compound  functional  summed width of the hyperbolic frequency windows [cm-1]  frequency of the lowest-lying optical mode [cm-1]
tetragonal scheelite BiVO4  r2SCAN+D3  215  64